When NbTe4Zr2 [No. 12] is calculated with r2SCAN+rVV10, the resistivity × MFP, worst axis is 89.7 ×10⁻¹⁶ Ω m². We ran r2SCAN on CaGaIn6 [No. 123] and found that its resistivity × MFP, worst axis is 12.4 ×10⁻¹⁶ Ω m². We ran r2SCAN on Ni2Pd4Cu3 [C2/m] and found that its resistivity × MFP, worst axis is 15.4 ×10⁻¹⁶ Ω m² and its spin polarization of the current is 36 %. We ran r2SCAN on PaSc3Ru3 [R3m] and found that its resistivity × MFP, worst axis is 51.6 ×10⁻¹⁶ Ω m². When BaPd4Sn2 [No. 140] is calculated with r2SCAN, the resistivity × MFP, worst axis is 20.6 ×10⁻¹⁶ Ω m². We ran r2SCAN on Al2Fe3Si [No. 164] and found that its resistivity × MFP, worst axis is 16.0 ×10⁻¹⁶ Ω m². We ran r2SCAN+rVV10 on Sr3Ca2Ir [C2/c] and found that its resistivity × MFP, worst axis is 45.4 ×10⁻¹⁶ Ω m² and its spin polarization of the current is -4 %. We ran r2SCAN on La2NiIr [Amm2] and found that its resistivity × MFP, worst axis is 19.8 ×10⁻¹⁶ Ω m². When InRh2Y [No. 123] is calculated with r2SCAN, the resistivity × MFP, worst axis is 31.0 ×10⁻¹⁶ Ω m². When BaCu3 [No. 194] is calculated with r2SCAN, the resistivity × MFP, worst axis is 36.8 ×10⁻¹⁶ Ω m². We ran r2SCAN on Ge4La2PdPt3 [No. 115] and found that its resistivity × MFP, worst axis is 55.3 ×10⁻¹⁶ Ω m². We ran r2SCAN+U on CoIrO6Pd [No. 163] and found that its resistivity × MFP, worst axis is 764 ×10⁻¹⁶ Ω m² and its spin polarization of the current is 77 %. We ran r2SCAN on FeNi2Pt6 [No. 136] and found that its resistivity × MFP, worst axis is 11.5 ×10⁻¹⁶ Ω m² and its spin polarization of the current is -2 %. When GaInSn2Sr3 [No. 44] is calculated with r2SCAN, the resistivity × MFP, worst axis is 223 ×10⁻¹⁶ Ω m². We ran r2SCAN on Er3NiSi3 [C2/m] and found that its resistivity × MFP, worst axis is 32.9 ×10⁻¹⁶ Ω m². When AlNi6Pd [No. 123] is calculated with r2SCAN, the resistivity × MFP, worst axis is 10.6 ×10⁻¹⁶ Ω m² and the spin polarization of the current is 52 %.